formula; symmetry; case; functional; remark; result
rhombohedral Lu₂In₂GaN₅; R-3m; -; GGA-PBEsol; -; calculated E_g 1.14 eV
tetragonal Sc₅Co₄Fe; P4/mmm; -; LDA; -; "N(E) within ~0.2 eV of E_F 0.801 states/eV per atom; near-E_F spin polarization -26.97 %; highest spin magnetic moment among all atomic sites 1.839 μB"
monoclinic GaAl₄P₂N₃; C2; -; HSE; -; calculated E_g 2.25 eV
tetragonal VGeSb; I4mm; -; r²SCAN; without LO-TO splitting; highest phonon wavenumber at q = 0 (without LO–TO splitting) 231 1/cm
Ba2SrCl6; P-62m; +4.5% shear strain between [1-100] and [0001]; r2SCAN+D3(BJ)-ATM; -; "lowest optical phonon frequency at Γ (imaginary shown as negative) 56.68 1/cm; ε_∞ (isotropic average) 3.125; n_∞ (orientational average) 1.768"
LiAlC; F-43m; -; RPA@r2SCAN; -; ΔH_f -0.27 eV per atom
Cd2Mg2HgZnS6; Cm; -; HSE; -; "density 4.287 g/cm^3; average distance from each atom to its closest neighbor 2.443 Å; a-axis lattice constant 15.00 Å; b lattice parameter 4.062 Å; c-axis lattice parameter 9.641 Å; lattice angle β of the conventional cell 105.1 degrees"
tetragonal PtAl; P4/nmm; -; OFR2; -; cell volume per atom 14.7 Å^3/atom
monoclinic Mg₂HfO₄; C2/m; -; HSE; -; calculated E_g 5.55 eV
YCo2SiAs; Fmm2; -; PET-OMat-S (machine-learned potential); -; cell volume per atom 15.2 Å^3/atom
orthorhombic Zr₃Ga₅; Pmmm; -; HSE; -; calculated E_g 0.00 eV
monoclinic Sb₄S₅; P2₁; pressure: 1 GPa; vdW-DF2; -; calculated smallest direct gap 1.454 eV